Simulation summary

We ran DFT (LDA) on ordered Sc0.25Ga0.25Al0.5N (space group No. 8) and found that its electron effective mass is 0.30 m_e.

When CaIn2B2O7 (space group R32) (at 2 GPa) is calculated with DFT-HSE06, the calculated smallest direct gap is 4.424 eV.

When FeMn2Ni (space group No. 25) (at 4 GPa) is calculated with r2SCAN+rVV10, the density of states within about 0.2 eV of the Fermi level is 1.026 states/eV per atom and the mean Fermi velocity is 2.351 10⁵ m/s.

When GdMg10Y (space group No. 12) is calculated with PBEsol+U, the volume is 24.1 Å³/atom.

When Ag4GeS6Ti (space group No. 1) is calculated with r2SCAN0, the volume is 22.5 Å³/atom.

We ran MACE-MPA-0 (machine-learned potential) on BaBrO6RbSr (space group No. 160) (remark: without LO-TO splitting) and found that its highest zone-center phonon is 546 cm-1.

We ran MACE-MPA-0 (machine-learned potential) on AlAsIn3N2P (space group No. 6) and found that its volume is 19.2 Å³/atom.

We ran BEEF-vdW on Zn4Se3Te (space group R3m) and found that its formation energy is -0.64 eV/atom.

We ran PET-MAD-S 1.6 (machine-learned potential) on ordered Sn0.2Si0.8C (space group No. 44) and found that its volume is 11.4 Å³/atom.

We ran DFT-HSE06 on AgSe2Y (space group No. 19) and found that its lowest optical phonon at the zone centre (negative if imaginary) is 29.19 cm⁻¹.

When Tl4IrO4 (space group C2/m) is calculated with DFT-r2SCAN, the formation energy is -0.70 eV/atom.

We ran optB86b-vdW on CuIn2PSe2 (space group I-4m2) (remark: doubtful: it includes the strain energy of another functional's geometry) and found that its formation energy is -0.33 eV/atom.

We ran OFR2 on Sn2Si7C (space group R3m) (-1.5% biaxial strain in the (0001) plane) and found that its density of states within about 0.2 eV of the Fermi level is 0.111 states/eV per atom.

When SrHg2Ge2 (space group I4/mmm) is calculated with LAK (remark: doubtful: it includes the strain energy of another functional's geometry), the formation energy is 0.11 eV/atom.

When Cd3Hf2In6La (space group No. 12) is calculated with DFT-HSE06, the calculated band gap is 0.00 eV.

We ran DFT-PBEsol on Ba4CaTe5 (space group R-3m) and found that its lowest optical phonon at the zone centre (negative if imaginary) is 35.97 cm⁻¹, its mean electronic relative permittivity is 6.451 and its long-wavelength refractive index (mean over directions) is 2.540.

We ran DFT-HSE06 on In4NP2As (space group P3m1) (on the lattice of In4NP2Sb) (remark: without LO-TO splitting) and found that its highest zone-center phonon is 493 cm-1.

We ran DFT-r2SCAN on AgB2CuS2Se2 (space group No. 5) (+1.6% biaxial strain in the (010) plane, other dimensions held) and found that its mean distance to the nearest neighbour is 2.123 Å, its shortest distance from B to its first shell of neighbours is 1.949 Å and its longest distance from B to its first shell of neighbours is 2.132 Å.

When Cl6Li2Ti (space group No. 148) is calculated with r2SCAN+D3(BJ), the volume is 20.9 Å³/atom.

We ran DSH on LiLaO2 (space group R-3m) and found that its calculated band gap is 6.15 eV.

When GeSSc (space group No. 129) is calculated with PET-MAD-S 1.6 (machine-learned potential) (remark: without LO-TO splitting), the highest zone-center phonon is 282 cm-1.

When As4In7PSb2 (space group No. 160) is calculated with DFT-r2SCAN, the density is 5.455 g/cm³, the mean distance to the nearest neighbour is 2.653 Å, the lattice constant a is 4.391 Å, the lattice constant c is 75.37 Å and the mean distance from the In site to its 4 nearest neighbours is 2.692 Å.

When F7KY2 (space group No. 65) is calculated with r2SCAN+D3(BJ)-ATM (remark: doubtful: it includes the strain energy of another functional's geometry), the formation energy is -4.20 eV/atom.

When B2Rh3Sc (space group No. 191) (+1.5% shear strain between [0001] and [1-100]) is calculated with PET-OMAD-S (machine-learned potential), the lowest optical phonon at the zone centre (negative if imaginary) is 37.29 cm⁻¹.